Computed values

We ran ωB97M(2) with measured sublimation enthalpies and rev-vdW-DF2's formation energy of the solid on the reaction Ru(Me-amd)2(CO)2(g) + SiCl4(g) → RuSi(s) + 2 CH3NCCH2(g) + 1/4 C2H4(g) + 3/2 HCN(g) + 2 CO(g) + 4 HCl(g) + 1/2 NH3(g) (Me-amd: N,N'-dimethylacetamidinate) (remark: the same calculation in ωB97M-V missed its lab check) and found that its Δ_rH(298 K) is 8.48 eV.
When the formation of the CO⁺/Ni(CO)3⁻ ion pair in electron collisions with free Ni(CO)4 molecules is calculated with B2GP-PLYP-D3(BJ)//ωB97X-D3(BJ) (remark: not checked against measurements; spin-contaminated), the 0 K thermochemical threshold energy is 14.81 eV.
We ran r2SCAN+rVV10 on Ti(C5Me5)(OMe)3 adsorbed on α-cristobalite SiO2(101) with 4.9 single silanols per nm² (adsorbed without dissociation, 0.61/nm²) (remark: this method missed its lab check) and found that its E_ad (negative values indicate attraction to the surface) is -1.30 eV.
When an extra Cu atom in amorphous CaMgSi2O6 (charge -1, Fermi level at mid-gap, mean over cells' lowest sites) is calculated with r2SCAN+rVV10 on r2SCAN geometries (remark: not checked against measurements; a learned potential made the glass), the solution energy referenced to bulk Cu is 3.36 eV and the dissolution energy with respect to a free Cu atom is -0.78 eV.
When the reaction P-O + HF → P-F + H-O of one molecule with one P-O bond in B/P co-doped amorphous silica (3 B and 2 P per 14 Si, Si28B6P4O75 supercell) (one typical site, bond length 1.56 Å, attacked P bound to 4 O, leaving O bound to 1 P and 1 Si with a bond angle of 151°, in the transition state) is calculated with r2SCAN+rVV10 (remark: the glass is a bond-switching model; other bonds change too; the highest of 3 saddles; the H passes by way of another atom; a higher saddle may lie on the way), the net atomic charge on the attacked P (Bader) is 3.74 e, the QTAIM charge of the leaving O atom is -1.50 e, the Bader effective charge of the F atom originating from the molecule is -0.82 e and the AIM charge on the hydrogen atom being transferred is 0.68 e.
When an O atom (neighbours Ga at 1.89 Å (which has 5 O), Ga at 1.91 Å (3 O), Ga at 2.03 Å (5 O), Zn at 2.38 Å (5 O); 2.5 Å from the defect) at an O vacancy holding two H (charge +1; as H2; the missing O was bonded to 3 Ga; nearest metals Ga at 1.7 Å, Ga at 2.6 Å, Ga at 2.8 Å, Ga at 2.9 Å and Ga at 3.4 Å) in amorphous Ga-Zn mixed oxide with a molar Ga-to-Zn ratio of 5:1 is calculated with HSE06 on r2SCAN geometries (remark: not checked against measurements; a learned potential made the glass; this form is never the stable one in HSE06), the isotropic hyperfine interaction constant of the ¹⁷O nucleus is -65.7 MHz, the smallest-magnitude principal value of the ¹⁷O hyperfine tensor is -55.3 MHz, the principal ¹⁷O HFCC (middle in magnitude) is -56.1 MHz and the largest-magnitude ¹⁷O A-tensor principal component is -85.6 MHz.
When an ordered monolayer of the carboxylic acid C13H23F3O2 (R-COOH → RCOO* + ½ H2, R = 12,12,12-trifluorododecyl) on bare Cu(111) substrate (4.55 molecules/nm², 1 per cell) is calculated with optB88-vdW on rev-vdW-DF2 geometries (remark: not checked against measurements), the grafting energy per molecule from the vapour onto the ungrafted surface (favourable when negative) is -2.14 eV.
When the reaction Si-H* + SiMe3(NMe2) → Si-NMe2* + SiHMe3 (ligand's swap with surface hydrogen) on H-passivated Si(100)-(2×1), each dimer atom bonded to one H (A = 1.18 nm² per surface cell) is calculated with rev-vdW-DF2//r2SCAN+rVV10 (remark: not checked against measurements), the activation barrier from the adsorbed state is 1.53 eV, the ΔE‡ measured from the infinitely separated reactants is 1.09 eV, the reverse barrier from the adsorbed products is 1.43 eV and the energetic span of the reaction path, desorption included (largest rise from any state to a later one) is 1.53 eV.
When dissociative electron ionisation of an isolated OsBr2 molecule giving neutral OsBr, Br⁺ and 2 outgoing electrons is calculated with ωB97M-V//ωB97X-D3(BJ) (remark: not checked against measurements; includes a large, rough spin-orbit shift), the 0 K thermochemical threshold energy is 15.27 eV.
We ran ωB97M(2)//PBE0-D3(BJ) on the gas-phase reaction Mo(CO)6 → Mo(CO)5 + CO (remark: the same calculation in ωB97M-V missed its lab check) and found that its molar reaction enthalpy at 298 K is 167.1 kJ mol⁻¹.
When an In atom (neighbours O at 2.11, 2.13, 2.17, 2.18, 2.20 and 2.61 Å; nearest metal Zn at 3.14 Å; 3.73 Å from the defect) at an O vacancy (charge +1; the missing O was bonded to 2 In and 2 Ga; nearest metals In at 2.1 Å, Ga at 2.3 Å, In at 2.3 Å, Ga at 2.4 Å and In at 3.0 Å) in a-In–Ga–Zn–O with cation ratio In:Ga:Zn = 3:2:1 is calculated with HSE06 on r2SCAN geometries (remark: a learned potential made the glass; it may ionize in a larger cell; this form is never the stable one in HSE06), the N_s↑ − N_s↓ in the atom's PAW sphere is 0.008 electrons, the p-projected spin density integrated over the atomic PAW sphere is 0.000 electrons and the d-orbital spin population in the atom's PAW sphere is 0.000 electrons.
We ran HSE06 hybrid DFT on Fe at the Ga position in wurtzite gallium nitride (P63mc, No. 186) (charge -1, spin 2, about Cs symmetry, nucleus: Ga with 4 N at 1.90 to 1.97 Å, 3.18 Å from the atom with the most spin) (remark: the isotropic part lacks core polarization) and found that its ⁶⁹Ga principal hyperfine coupling constant (smallest in magnitude) is 7.14 MHz, its gallium-69 hyperfine parameter along the principal axis of second-strongest coupling is 8.18 MHz and its largest-magnitude principal value of the ⁶⁹Ga hyperfine tensor is 9.79 MHz.
When interstitial F in amorphous In-Ga-Zn oxide (In:Ga:Zn = 1:1:2) (at a site where it rests at charge -1 as a fluoride ion, with F bonded to Zn at 2.19 Å, In at 2.24 Å, In at 2.24 Å, Fermi level at the conduction band minimum, against ½F2) is calculated with HISS (remark: a learned potential made the glass; not checked against measurements; one site in one model), the defect formation energy E^f[X^q] for q = -1 is -3.69 eV.
When the reaction C5H7O2* + H2O → Hacac + OH* at a full inhibitor layer of acetylacetone (enol) (bound by Hacac + OH* → C5H7O2* + H2O; 2.8 per nm²) on Cu2O(100) slab with 5.6 bridge-bonded OH per nm² (native Cu oxide model) (surface cell area 1.43 nm², p = 10 Pa) is calculated with transition-state theory on HSE06-D3(BJ)//r2SCAN+rVV10 (remark: r2SCAN+rVV10 missed its lab check on layers' densities and losses; a higher saddle may lie on the way; the saddle covers only part of the step; the top comes before the co-reactant splits), the log10 of the net turnover frequency in s⁻¹ at 150 °C, neglecting competing reactions is -8.0, the log10 of the net turnover frequency in s⁻¹ at 250 °C, neglecting competing reactions is -6.3, the log10 of the net turnover frequency in s⁻¹ at 350 °C, neglecting competing reactions is -5.2 and the log10 of the net turnover frequency in s⁻¹ at 450 °C, neglecting competing reactions is -4.3.
When an O atom (bonded to 1 In, 1 Ga and 1 Zn; 3.55 Å from the defect) at interstitial H (charge -1; as H on metal; nearest metals In at 1.7 Å, In at 2.4 Å, In at 3.1 Å, Zn at 3.3 Å and Zn at 3.6 Å) in amorphous In-Ga-Zn oxide (In:Ga:Zn = 4:2:3) is calculated with HSE06 on r2SCAN geometries (remark: such values missed their lab check; a learned potential made the glass; usually not the lowest form at this charge), the ¹⁷O C_Q is 4.98 MHz.
We ran HSE06 on r2SCAN geometries on an In atom (bonded to 6 O; 3.36 Å from the defect) at interstitial H (charge -1; as a hydroxyl; nearest metals Zn at 2.3 Å, Ga at 2.5 Å, In at 2.5 Å, Zn at 2.7 Å and Ga at 2.8 Å) in amorphous In-Ga-Zn oxide (In:Ga:Zn = 4:1:1) (remark: such values missed their lab check, which had only other elements; a learned potential made the glass; it may ionize in a larger cell; metals trap two of the electrons, and in HSE06 such forms are almost never as stable as charge +1) and found that its C_Q (e²qQ/h) of ¹¹⁵In is -183 MHz.
We ran ωB97X-D3(BJ) on the gas-phase reaction Hf(CH3CH(CH3)O)4 + SiH3OH → Hf(CH3CH(CH3)O)3(OSiH3) + CH3CH(CH3)OH (second reactant: a molecular model of a lone silanol, in its smallest model; surface modeled: silica) and found that its r_Hf–O (new bond in product 1) is 1.97 Å, its BO_Mayer(Hf–O) of the new bond in product 1 is 0.90, its Hirshfeld atomic charge of hafnium in product 1 is 0.88 e, its newly formed H–O bond distance in product 2 is 0.96 Å and its MBO(H–O) for the new bond in the second product is 0.98.
When RuO4 adsorbed on bare α-MoO3(010) (coverage 0.77 per nm², intact) is calculated with r2SCAN+rVV10, the shortest nonbonded distance from Ru of the adsorbed species to O of the substrate surface is 3.17 Å and the largest change in Ru-O bond length on adsorption is 0.008 Å.
When gaseous InOCl⁺ (doublet, cation of: chlorooxoindium) is calculated with ωB97X-D3(BJ), the zero-point energy correction is 0.086 eV.
We ran LAK + Boltzmann transport with a constant relaxation time on α-PdBi2 (C2/m) (r2SCAN structure, axes b < c < a) (remark: the same calculation in r2SCAN missed its lab check on Hall coefficients for a constant mean free path) and found that its directionally averaged low-field Hall coefficient R_0 at T = 295 K is 2.68 ×10⁻¹⁰ m³/C.
We ran r2SCAN meta-GGA on a-In-Ga-Zn-O (In:Ga:Zn = 3:1:1) containing an H_i defect (in charge state -1, bonded as H–O(In)3 with O–In distances 2.23, 2.31, 2.32 Å, next O 1.73 Å from H) (remark: a learned potential made the glass; this method's wavenumbers just missed their lab check) and found that its harmonic ν(O-H) is 3359 1/cm, its O–H distance is 0.981 Å and its Bader charge of the hydrogen atom is 0.59 e.
When an inhibitor layer of benzaldehyde (bound by benzaldehyde + H* → C7H7O*) on amorphous Si3N4 with 4.3 NH2 and 4.3 NH per 100 Å² of surface (A = 1.16 nm² per cell) is calculated with rev-vdW-DF2//r2SCAN+rVV10 (remark: r2SCAN+rVV10 missed its lab check on layers' densities and losses; one patch of a glass that a learned potential made; the slab has a lower form; this layer may not form), the ΔE_rxn per added molecule, 0 → 0.9 nm⁻² is -0.89 eV, the ΔE_rxn per added molecule, 0.9 → 1.7 nm⁻² is -0.78 eV, the ΔE_rxn per added molecule, 1.7 → 2.6 nm⁻² is -0.69 eV, the ΔE_rxn per added molecule, 2.6 → 3.4 nm⁻² is -0.75 eV, the ΔE_rxn per added molecule, 3.4 → 4.3 nm⁻² is -0.70 eV and the ΔE_rxn per added molecule, 4.3 → 5.2 nm⁻² is 1.05 eV.
We ran rev-vdW-DF2 on Mo(N(CH3)2)2(NH) adsorbed on Mo/N-terminated β-Mo2N(001) and found that its q_Bader(ads) is -0.77 e, its adsorption-induced work function shift Δφ for a surface area of 1.08 nm² per adsorbate is -1.04 eV and its harmonic ν_max of the adsorbate is 3341 1/cm.
We ran r2SCAN meta-GGA on a Ga atom (bonded to 6 O; 3.92 Å from the defect) at interstitial H (charge +1; as a hydroxyl; nearest metals Ga at 2.3 Å, In at 2.6 Å, Ga at 2.6 Å, Zn at 2.7 Å and Ga at 2.9 Å) in a-InGaZnO4 (remark: such values missed their lab check; a learned potential made the glass) and found that its ⁷¹Ga quadrupole coupling C_Q (eQV_zz/h) is -6.9 MHz and its EFG tensor asymmetry is 0.89.
When Cr at the B position in zinc-blende boron phosphide is calculated with r2SCAN with HSE06 band edges (remark: less sure for a partly filled d or f shell; this method missed its lab check), the (0/+) donor level above the valence band is 1.03 eV, the (0/+) donor level below the conduction band is 0.93 eV, the (-/0) acceptor level above the valence band is 1.75 eV and the (-/0) acceptor level below the conduction band is 0.21 eV.
We ran r2SCAN ΔSCF on r2SCAN+rVV10 geometries on a surface Ti atom (bonded to 5 N and H, and to C of the adsorbate; 0.1 Å below the adsorbate-free surface's top heavy atom) beside intact adsorbed (benzene)(1,3-cyclohexadiene)ruthenium on bare TiN(100) surface (adsorption density 0.86 nm⁻²) (remark: its lab check passed, but had no case like this; partly dissociated, with a bond stretched by over 18%) and found that its ΔBE(Ti 2p3/2) vs. the substrate peak is 0.21 eV, its Ti 2p3/2 XPS shift due to initial-state effects, measured from the substrate's own peak is 0.30 eV and its screening component of the substrate-referenced titanium 2p3/2 binding-energy shift is -0.09 eV.
When the aqueous conversion of [Fe(C6H4NO2)(H2O)4]²⁺ (octahedral, sextet, ligand bound by 1 carboxyl O and 1 ring N) to [Fe(C6H5NO2)(OH)(H2O)4]²⁺ (octahedral, sextet, ligand bound by 1 carboxyl O, protonated at ring N) (balanced by liquid water; ligand, in any protonation state: picolinate) is calculated with LC-ωPBE-D3(BJ)/SMD//B3LYP-D4 with no outer waters (remark: not checked against measurements), the standard free energy change ΔG° at 25 °C is 10.9 kJ mol⁻¹.
When interstitial F at the Σ5 (310)[001] symmetric tilt grain boundary in fluorite CoSi2 (1.12 solute atoms/nm²) is calculated with r2SCAN meta-GGA (remark: a lower structure may exist), the nearest-neighbour F–Si spacing (minimum) is 1.80 Å, the Bader charge of the F solute is -0.99 e and the GB expansion along the plane normal, referenced to the clean GB is 0.10 Å.
We ran HSE06 on r2SCAN geometries on an O atom (bonded to 2 In and 1 Ga; 3.29 Å from the defect) at interstitial H (charge -1; as H on metal; nearest metals In at 1.8 Å, In at 2.1 Å, Ga at 2.9 Å, In at 3.0 Å and Ga at 3.4 Å) in a-In–Ga–Zn–O with cation ratio In:Ga:Zn = 2:3:1 (remark: such values missed their lab check; a learned potential made the glass; usually not the lowest form at this charge) and found that its ¹⁷O C_Q is 4.68 MHz.
We ran HISS on a vacancy on the Ga sublattice in β-gallium oxide (C2/m, No. 12) (on Ga bonded to 4 O at 1.84 Å on average, magnetization 2 μB per cell at charge +1 and 1 μB per cell at charge 0) (remark: the same atoms are lower as another defect; one charge is never the lowest (negative U); such barriers missed their lab check, and real ones can be far lower) and found that its Marcus barrier for electron capture in charge state +1 is 0.39 eV.
When the ligand substitution reaction [Ga(H2O)6]³⁺ + C2H4N4 → [Ga(C2H4N4)(H2O)5]³⁺ + H2O in water (ligand, in any protonation state: 3-amino-1,2,4-triazole) is calculated with ωB97M-V/SMD//B3LYP-D4 with 12 explicit outer waters (remark: this method missed its lab check; the method's mean absolute error on like measurements is 1.8 log units), the log₁₀ K_bind (25 °C) is 4.7 and the standard Gibbs free energy of reaction at 25 °C is -27.0 kJ mol⁻¹.
We ran optB88-vdW//rev-vdW-DF2 on the reaction Ru(CH3C(CH2)CH3)F4* → RuF4* + CH3C(CH2)CH3* on Al-terminated RuAl(100) (remark: this method puts whole depositions too far uphill) and found that its reaction energy with each species adsorbed separately is 0.38 eV.